Calculated properties

When the recoil ejection of SiF from the surface of Si(111), with one H on each top Si atom, then modified (H replaced by F: 5.2 per nm²) (kick along the outward normal to the group SiF as a whole, which has 3 Si-Si bonds to the surface and whose Si lies 1.62 Å below the highest atom, 1.15 nm² cell at 0 K, one trajectory after a recoil of 7.459 eV) is calculated with r²SCAN molecular dynamics, the restoring force on SiF at 10.3 fs is 3.64 eV/Å, the restoring force on SiF at 20.8 fs is 4.72 eV/Å, the restoring force on SiF at 34.3 fs is 2.68 eV/Å, the restoring force on SiF at 52.3 fs is 1.03 eV/Å, the restoring force on SiF at 76.3 fs is 1.09 eV/Å and the restoring force on SiF at 106.3 fs is 0.58 eV/Å. We ran PBEsol on antisite disorder in Al3V [I4/mmm] (D022 structure, long-range order parameter 0.75, where 1 is ordered and 0 random) and found that its ρ is 3.74 g/cm3 and its volume change relative to the perfect crystal with the same number of lattice sites (uncertainty at least 0.5 percentage points) is 1.5 %. When the aqueous SiF3-OSi(OH)3 + H2F3⁻ reaction (Si–O cleavage, SiO2 cluster model) (associative pathway, 3 additional explicit waters, etchant concentration 1 mol/L) is calculated with ωB97M-V/SMD//B3LYP-D4 (remark: this method missed its lab check), the ΔGRC relative to isolated reactants (T = 25 °C) is 2.7 kJ/mol, the first transition-state free energy referenced to the reactants at infinite separation (silicon–fluorine bond formation, 25 °C) is 11.0 kJ/mol, the free energy of intermediate 1 (adduct) at 25 °C with respect to the separated reactants is -24.7 kJ/mol, the Gibbs free energy of TS2 (Si–F bond formation with H transfer) relative to the separated reactants at 25 °C is -8.0 kJ/mol, the Gibbs free energy of the second intermediate (adduct) relative to the separated reactants at 25 °C is -29.1 kJ/mol and the Gibbs free energy of the third intermediate (adduct) relative to the separated reactants at 25 °C is -38.8 kJ/mol. We ran optB88-vdW//r²SCAN+rVV10 on the reaction MoF6 → MoF5* + F* at a full inhibitor layer of trimethoxy(propyl)silane (bound by Si(nPr)(OMe)3 + H* → SiC5H13O2* + CH4O; 2.8 per nm²) on amorphous SiO2 with 4.1 OH per nm² (1.45 nm² cell) (remark: not checked against measurements; includes a rearrangement of the surface; one patch of a glass that a learned potential made; the slab has a lower form) and found that its ΔE_rxn (separated reactants → adsorbed products) is 0.10 eV. When the P_Ga defect in ordered Ga0.125Al0.875N [#8] (ordered structure, atoms exchanged with the bulk elements) is calculated with rev-vdW-DF2 with HSE06 band edges (remark: not checked against measurements), the defect formation energy with EF halfway between the VBM and CBM is 1.27 eV and the favoured charge state with the Fermi energy at the middle of the band gap is 2 e. When the removal of one surface atom as SCl2(g) on monolayer MoS2 with 2.9 Cl per nm² adsorbed (1.40 nm^2 surface supercell) is calculated with RPBE//r²SCAN+rVV10 (remark: not checked against measurements; a rebuilt layer, which a real surface needn't reach; an upper bound; this coverage is unstable against its neighbours, or a lower structure was missed), the ΔE_rem (minimum over sites found, any ligands supplied by the surface) is 2.42 eV. We ran LDA on PBEsol geometries on C randomly substituted for N in zirconium nitride [#225] (6% of N sites, equivalent to 2.9 per 100 total lattice sites) and found that its DOS at EF is 0.35 states/(eV atom). We ran RPBE//rev-vdW-DF2 on the dissociation of adsorbed MoO2(NH2)Cl into adsorbed MoO2(NH2) and Cl on Mo/N-terminated β-Mo2N(001) (remark: this method puts whole depositions too far uphill) and found that its reaction energy E_rxn, non-interacting separate adsorbates is 0.44 eV. When interstitial H in amorphous In-Ga oxide (In:Ga = 2:1) (180-atom sample no. 2) is calculated with r²SCAN + transition-state theory (remark: a learned potential made the glass; the activation energy is too high, to judge by measurements), the activation energy for defect diffusion (charge +1, 100–400 °C) is 1.12 eV and the lg(D0 / cm² s⁻¹), charge state +1, Arrhenius fit over 100–400 °C is -1.8. When the aqueous GeF3-OGe(OH)3 + HF2⁻ reaction (Ge–O cleavage, GeO2 cluster model) (3 added explicit waters, c(etchant) = 1 mol/L, associative path instead of the lowest path located) is calculated with r²SCAN-D4/SMD//B3LYP-D4 (remark: this method missed its lab check; rough, as a constrained structure stands in for a saddle), the ΔG‡ at 25 °C (maximum rise in G from the reactants or any prior minimum) is 54.7 kJ/mol. We ran PBE0-D3(BJ)//ωB97X-D3(BJ) on the gas-phase dissociative electron attachment e⁻ + ZrEtCl2 → ZrCl2 + C2H5⁻ (remark: not checked against measurements) and found that its thermochemical threshold at 0 K is 3.33 eV. When randomly placed O atoms on N sites in TiN [Fm-3m] (12.0 per 100 lattice sites, or 24% of the N sites) is calculated with PBEsol, the DOS at EF is 0.44 states/(eV atom). We ran a collision-limit estimate on ωB97M-V//PBE0-D3(BJ) on the gas-phase reaction WCl4(OH)2 → WCl4(OH) + OH (remark: not checked against measurements) and found that its upper-limit estimate of log10(k∞ / s⁻¹) at T = 200 °C is -11.0, its upper-limit estimate of log10(k∞ / s⁻¹) at T = 300 °C is -5.8 and its upper-limit estimate of log10(k∞ / s⁻¹) at T = 400 °C is -2.2. We ran B2GP-PLYP-D3(BJ)//ωB97X-D3(BJ) on the gas-phase ion-pair formation e⁻ + Mo(NtBu)Br → Mo(NtBu)⁺ + Br⁻ + e⁻ (remark: not checked against measurements; spin-contaminated) and found that its thermochemical threshold at 0 K is 7.25 eV. We ran ωB97M-V//r²SCAN+rVV10 on the reaction Mg(C2H5)* + Cl* + C2H6(g) → Mg(C2H5)2* + HCl(g) at a top Mg atom (originally bonded to 5 Cl) on (10-14) MgCl2 (1.56 nm^2 surface supercell) (remark: not checked against measurements) and found that its ΔE_rxn for the ligand-uptake step is 2.92 eV. When C on Ge's site next to interstitial H in diamond-cubic Ge [Fd-3m] (at the measured lattice, charge -1, C3v symmetry, atom: the defect's H, with 1 C as neighbours) is calculated with r2SCAN, the highest single-atom vibrational wavenumber with all other atoms frozen is 2808 cm-1, the Einstein wavenumber along the intermediate principal axis (all other atoms fixed) is 1043 cm-1 and the Einstein wavenumber along the softest principal axis (all other atoms fixed) is 1042 cm-1.